Simulation summary

| Compound | Space group | System | Method | Remark | Result | experiment |
|---|---|---|---|---|---|---|
| Mn6Cu5AuGa6 | P-62m | middle pair | HSEsol | - | average DOS within approximately ±0.4 eV of the Fermi level 0.316 states/eV per atom; spin polarisation in the vicinity of the Fermi level -49.51 %; net spin magnetisation per cell 45.81 μB; largest local magnetic moment (spin contribution) 4.060 μB | - |
| Ta4Ni5Sn5 | I-4 | neutral Sn vacancy (9-fold site), simulation box of 28 atoms | r²SCAN | - | avg. 1NN radial relaxation around the defect (+ outward, − inward) -0.051 Å; greatest distance moved by any host atom 0.152 Å | - |
| zinc metatitanate | Cmc21 | - | HSE | - | calculated VBM–CBM gap 4.12 eV | ZnTiO3 (R-3): band gap = 3.06 eV |
| W3Cr2N5 | P-6m2 | neutral N vacancy (next to 6 W), simulation box of 40 atoms | HSE | - | average DOS within approximately ±0.4 eV of the Fermi level 0.400 states/eV per atom | - |
| Ti2IrGe2 | C2/m | Zn substituting for Ge (4-fold site), 1 in 12 | r2SCAN+D3(BJ)-ATM | - | substitutional energy 0.43 eV | - |
| chalcopyrite cadmium tin diarsenide | - | Cu dopant on a Sn site, substituted fraction x = 1/8 | DFT-LDA | - | calculated energy of the lowest unoccupied state relative to the highest occupied state 0.000 eV | - |
| Pb2Sn4S3Se3 | P-3m1 | (10-10) surface, 10.8 Å film | r²SCAN | - | average nearest-neighbor distance 2.732 Å; geometric slab thickness excluding atomic radii 9.765 Å; separation of the closest pair of atoms 2.540 Å | - |
| ZrW2MoN2 | P4mm | (110) facet, 6.4-Å-thick slab | optPBE-vdW | doubtful: it includes the strain energy of another functional's geometry | surface energy σ 1.91 J m-2 | - |
| GaAlBN3 | Cc | neutral B vacancy, simulation box of 36 atoms | GW (G0W0@r2SCAN) | doubtful: the cell, or its vacuum, may be too small for this result | calculated widest DOS gap near the Fermi level EF 1.930 eV; calculated energy of the lowest unoccupied state relative to the highest occupied state 1.214 eV | - |
| ZrWN2 | P-6m2 | - | r²SCAN | - | average DOS within approximately ±0.4 eV of the Fermi level 0.362 states/eV per atom | - |
| Ag2TeSe4 | Pbam | Nb dopant on a Te site, substituted fraction x = 1/4 | r2SCAN+rVV10 | doubtful: it includes the strain energy of another functional's geometry | substitutional energy -2.71 eV | - |
| MgHg4STe4 | Imm2 | neutral S vacancy, simulation box of 50 atoms | r²SCAN | - | avg. 1NN radial relaxation around the defect (+ outward, − inward) 0.074 Å; greatest distance moved by any host atom 1.964 Å | - |
| RbSrSb | P4/nmm | - | TM | - | calculated VBM–CBM gap 1.38 eV | - |
| ZrAgZnSn | Pmmm | neutral Zr-on-Zn antisite, 32-atom cell, from the pure elements | PET-OMat-S (machine-learned potential) | - | formation energy 0.28 eV | - |
| Pt2Pd4In | C2/m | (001) facet, 12.5-Å-thick slab | r²SCAN | - | E_vac − EF 5.31 eV | - |
| Hf9In2Al | P4/mmm | neutral Al-on-In antisite, 24-atom cell, from the pure elements | r²SCAN | - | formation energy -0.20 eV | - |
| YIrGa | Pnma | (001) facet, 3.8-Å-thick slab | DFT-LDA | - | E_vac − EF 2.59 eV | - |
| MgCd4Se5 | I-4 | (100) surface, 4.8 Å film | r2SCAN+D3(BJ) | - | VBM depth below vacuum 6.10 eV | - |
| Sr4SbTe2Cl | I4/mmm | (100) facet, 6.5-Å-thick slab | HSE | - | calculated VBM–CBM gap 2.13 eV | - |
| Ir5Co9 | P3m1 | - | vdW-DF-C09 | - | average DOS within approximately ±0.4 eV of the Fermi level 1.272 states/eV per atom; spin polarisation in the vicinity of the Fermi level -3.95 %; largest local magnetic moment (spin contribution) 1.620 μB | - |
| Hf3Rh3Ni2B | P-62m | neutral antisite Rh on the Hf sublattice, pure-element reservoirs, 27-atom supercell | HSE | doubtful: it includes the strain energy of another functional's geometry | formation energy 1.87 eV | - |
| Ru3Co | P63/mmc | - | WC | - | average DOS within approximately ±0.2 eV of the Fermi level 0.936 states/eV per atom | - |
| Tl3OAt | P63/mmc | (11-20) facet, 10.8-Å-thick slab | HSE | - | E_vac − E_CBM 3.05 eV | - |
| Ge4SSe2Te | P4mm | - | GGA-PBEsol | - | mean atomic volume 22.4 A^3/atom | - |